Calculated properties

reaction [TaO(OH)3(H2O)2] + NO3⁻ + H⁺ ⇌ [Ta(NO3)(OH)4(H2O)] + H2O in aqueous solution, ligand, in any protonation state: nitrate | r²SCAN-D4/SMD//B3LYP-D4 with 12 explicit outer waters (remark: not checked against measurements, and ωB97M-V/SMD's mean absolute error on binding constants is 1.8 log units) | log10 of the equilibrium constant at 25 °C 2.6